Computed values

We ran DFT-PBEsol on Mn(In) in rock-salt InAs (Fm-3m, no. 225) (1 in 16) (remark: doubtful) and found that its substitution energy is 0.1 eV.
We ran DFT-r2SCAN on Nb(Au) in body-centered cubic Au (1 in 32) and found that its substitution energy is 0.2 eV.
We ran DFT-HSE06 on Ga substituting for Mo in scheelite-type CaMoO4 (I41/a) (1 in 4) (remark: doubtful: it includes the strain energy of another functional's geometry) and found that its substitution energy is 8.3 eV.
We ran DFT-r2SCAN on Ag(Pd) in trigonal Sc3Pd2Al3Si (P31m, no. 157) (1 in 12) and found that its substitution energy is 1.6 eV.
When Ti(In) (next to 3 As and 1 Sb) in tetragonal ordered InAs0.875Sb0.125 (P-4m2, no. 115) (1 in 16) is calculated with DFT (LDA) (remark: doubtful: it includes the strain energy of another functional's geometry), the substitution energy is 0.5 eV.
We ran BLYP on La(Sr) in tetragonal ordered Ba0.5Sr0.25Ca0.25 (P4/mmm, no. 123) (1 in 8) and found that its substitution energy is 0.3 eV.
We ran DFT-PBEsol on Mo(Al) in cubic PdAl2 (Fm-3m, no. 225) (1 in 32) (remark: doubtful) and found that its substitution energy is 2.8 eV.
When Sb(Ge) in hexagonal TiIrGe (P-6m2, no. 187) (1 in 12) is calculated with DFT-r2SCAN (remark: doubtful), the substitution energy is 0.9 eV.
We ran DFT-PBEsol on Sn(In) (site 1 of 2) in rhombohedral ScInO3 (R3, no. 146) (1 in 8) and found that its substitution energy is 1.1 eV.
We ran PET-OMat-S (machine-learned potential) on As(Au) in B11 TiAu (P4/nmm, no. 129) (1 in 16) and found that its substitution energy is 0.2 eV.
We ran DFT-PBEsol on Hg(Zn) in tetragonal YHfZn2 (P4/mmm, no. 123) (1 in 16) and found that its substitution energy is 0.0 eV.
When N(C) (next to 3 Cr and 3 Hf) in trigonal Hf3CrAl2C2 (P3m1, no. 156) (1 in 8) is calculated with SevenNet-0 (machine-learned potential), the substitution energy is -1.5 eV.